First-principles data

Crystal	System	Method	Remark	Result
methylated a-SiO2 representing SiOCH, with surface densities of 2.8 nm⁻² for Si-CH3 and 1.4 nm⁻² for OH	(cyclopentadienyl)trimethoxohafnium adsorbed, cell footprint 1.45 nm²	transition-state theory on rev-vdW-DF2//r2SCAN+rVV10	not checked against measurements; one patch of a glass that a learned potential made; the slab may have a lower form	decadic logarithm of the molecular desorption rate constant in s⁻¹ at 150 °C 12.3
(3 NH2 + 1 NH3) per 4 top Al atoms on AlN(0001)	bis(dimethylamino)dimethylsilane adsorbed, cell footprint 1.00 nm²	transition-state theory on rev-vdW-DF2//r2SCAN+rVV10	not checked against measurements; the polar slab has an unscreened field	decadic logarithm of the molecular desorption rate constant in s⁻¹ at 150 °C 12.8
bare W(110) slab	HfI4 adsorbed on a full inhibitor layer of ethanol (bound by EtOH → C2H5O* + ½ H2; 6.7 per nm²), cell footprint 1.48 nm²	transition-state theory on rev-vdW-DF2//r2SCAN+rVV10	not checked against measurements; with estimated vibrations	decadic logarithm of the molecular desorption rate constant in s⁻¹ at 150 °C 12.7
bare Ru(0001) slab	bis(ethylcyclopentadienyl)ruthenium adsorbed on a full inhibitor layer of 1-hexyne (bound by BuCCH → C6H9* + ½ H2; 6.3 per nm²), cell footprint 1.57 nm²	transition-state theory on optB88-vdW//r2SCAN+rVV10	not checked against measurements; with estimated vibrations	decadic logarithm of the molecular desorption rate constant in s⁻¹ at 150 °C 10.2; decadic logarithm of the molecular desorption rate constant in s⁻¹ at 250 °C 11.8; decadic logarithm of the molecular desorption rate constant in s⁻¹ at 350 °C 12.8
amorphous Al2O3 surface with an OH density of 7.2 nm⁻²	tricarbonyl(cycloheptatriene)molybdenum adsorbed on a full inhibitor layer of ethanol (bound by EtOH + OH* → C2H5O* + H2O; 5.4 per nm²), cell footprint 1.11 nm²	transition-state theory on rev-vdW-DF2//r2SCAN+rVV10	not checked against measurements; one patch of a glass that a learned potential made; the slab has a lower form; with estimated vibrations	decadic logarithm of the molecular desorption rate constant in s⁻¹ at 150 °C 12.6
β-Si3N4(0001) with surface group densities of 6.0 nm⁻² (OH) and 6.0 nm⁻² (NH)	tricarbonyl(trimethylenemethane)ruthenium adsorbed, cell footprint 1.50 nm²	transition-state theory on rev-vdW-DF2//r2SCAN+rVV10	not checked against measurements; the slab has a lower form	decadic logarithm of the molecular desorption rate constant in s⁻¹ at 150 °C 12.6
H-terminated Si(110) (one H per top-layer Si atom)	(tert-butyl)phosphine adsorbed, cell footprint 1.25 nm²	transition-state theory on ωB97M-V//r2SCAN+rVV10	not checked against measurements	decadic logarithm of the molecular desorption rate constant in s⁻¹ at 150 °C 12.7
amorphous HfO2 surface with an OH density of 6.7 nm⁻²	full inhibitor layer of pyridine (bound by pyridine → pyridine*), surface cell area 1.19 nm², 1.7 molecules nm⁻²	transition-state theory on HSE06-D3(BJ)//r2SCAN+rVV10	r2SCAN+rVV10 missed its lab check on layers' densities and losses; one more molecule would fit; one patch of a glass that a learned potential made; this layer may not form	decadic logarithm of the molecular desorption rate constant in s⁻¹ at 150 °C 8.0; decadic logarithm of the molecular desorption rate constant in s⁻¹ at 250 °C 9.8; decadic logarithm of the molecular desorption rate constant in s⁻¹ at 350 °C 10.9; decadic logarithm of the molecular desorption rate constant in s⁻¹ at 450 °C 11.7
TiN (100), bare	MoO2Cl2 adsorbed on a full inhibitor layer of 1,2,4-triazole (bound by triazole → C2H2N3* + ½ H2; 5.6 per nm²), cell footprint 1.78 nm²	transition-state theory on rev-vdW-DF2//r2SCAN+rVV10	not checked against measurements; its electronic state is in doubt; with estimated vibrations	decadic logarithm of the molecular desorption rate constant in s⁻¹ at 250 °C 11.6
bare Mo(110) slab	tetrakis(dimethylamido)hafnium adsorbed on a full inhibitor layer of butanal (bound by butanal → C4H7O* + ½ H2; 5.9 per nm²), less one molecule per cell,, cell footprint 1.54 nm²	transition-state theory on rev-vdW-DF2//r2SCAN+rVV10	not checked against measurements; with estimated vibrations	decadic logarithm of the molecular desorption rate constant in s⁻¹ at 150 °C 12.9
bare Cu(111) slab	tetrakis(tert-butoxo)hafnium adsorbed on a full inhibitor layer of pyridine (bound by pyridine → C5H4N* + ½ H2; 4.7 per nm²), less one molecule per cell,, cell footprint 1.48 nm²	transition-state theory on rev-vdW-DF2//r2SCAN+rVV10	not checked against measurements; with estimated vibrations	decadic logarithm of the molecular desorption rate constant in s⁻¹ at 150 °C 12.8
Ge(100)-(2×1), with one H on each dimer atom	(dimethylamino)trimethylsilane adsorbed, 1.28 nm² cell	transition-state theory on optB88-vdW//r2SCAN+rVV10	not checked against measurements	decadic logarithm of the molecular desorption rate constant in s⁻¹ at 150 °C 10.8; decadic logarithm of the molecular desorption rate constant in s⁻¹ at 250 °C 12.0; decadic logarithm of the molecular desorption rate constant in s⁻¹ at 350 °C 12.8